DFT results

crystal	symmetry	case	method	remark	result
rhombohedral LAO	-	H-H pair (H_i–H_i)	hybrid DFT (HSE06)	-	binding energy (positive if they attract) (H_i(-1) + H_i(-1) → H_i–H_i(-2)) -0.29 eV
AuPdCa2	P2_1/m, #11	-	DFT (r2SCAN)	-	field gradient Vzz (Au) 16.0 ×10²¹ V/m²; field gradient's asymmetry (Au) 0.55
orthorhombic zirconium(IV) nitride	-	O on the N site, site 4c at 0.01 0.25 0.77	r2SCAN with HSE06 band edges	further charges may be stable	transition level above valence band (+1/0) 1.98 eV
C6H8CoO4	C2/c	-	r2SCAN+rVV10	-	mean Bader basin volume (Co) 9.0 Å³; mean Bader basin volume (H) 7.1 Å³; mean Bader basin volume (C) 7.2 Å³; mean Bader basin volume (O) 14.0 Å³
Ag2BaO2	I4_1/amd, #141	Ag on the Ba site	r2SCAN with HSE06 band edges	further charges may be stable	transition level below conduction band (-1/-3) 0.25 eV
Ba3Ge2N2	P2_1/m, #11	-	HSE06 + spin-orbit coupling	-	undoped Seebeck coefficient (300 K) -5 μV/K
a-Al0.8Lu0.2O1.5 gate dielectric on GaN	-	-	DFT (r2SCAN)	a learned potential made the glass	insulator density 4.456 g/cm³; insulator's optical permittivity 2.887
tetragonal scheelite BVO	I4_1/a, #88	Si on the vanadium site, in the growth that favours it most	r2SCAN with HSE06 band edges	further charges may be stable	formation energy with Fermi level at valence band top (charge -1) 2.26 eV
IrRuV2	P2_1/m, #11	-	r2SCAN + spin-orbit coupling	-	orbital moments (spins along [1 0 0.27], Ir) 0.004 μB; orbital moments (spins along [−0.12 0 1], Ir) 0.004 μB
cesium chromium tribromide	C2/c, #15	-	r2SCAN + spin-orbit coupling	-	orbital moments (spins along [3 0 −1], Cr) 0.000 μB; orbital moments (spins along [0.27 0 1], Cr) 0.004 μB
Au3Pd3Sc	R-3, #148	197Au Mössbauer resonance	DFT (r2SCAN)	-	quadrupole splitting (Au) 1.15 mm/s; field gradient Vzz (Au) 10.7 ×10²¹ V/m²; field gradient's asymmetry (Au) 0.28
CuNb13O33	C2/m	interstitial Nb, in the growth that favours it most	r2SCAN with HSE06 band edges	further charges may be stable; By its imaginary polar vibration the perfect crystal would distort at 0 K, and these numbers are for the undistorted form	formation energy with Fermi level at valence band top (charge +5) -3.67 eV
PdCo8Hf3	R3m, #160	-	r2SCAN + spin-orbit coupling	-	orbital moments (spins along c, Pd) 0.004 μB; orbital moments (spins along a, Pd) 0.006 μB
Ga3Au2La	P6/mmm, #191	-	DFT (r2SCAN)	-	quadrupole coupling size (Au) 178 MHz; highest NQR line (Au) 88.8 MHz
BaPbO3	Imma	-	HSE06 + spin-orbit coupling	-	undoped conductivity over relaxation time (300 K) 0.00025 ×10¹⁸ per Ω m s; undoped conductivity over relaxation time (600 K) 0.075 ×10¹⁸ per Ω m s; undoped conductivity over relaxation time (900 K) 0.63 ×10¹⁸ per Ω m s
AuCu2AsSe4	I-42m, #121	-	DFT (r2SCAN)	-	quadrupole coupling size (Au) 107 MHz; highest NQR line (Au) 53.7 MHz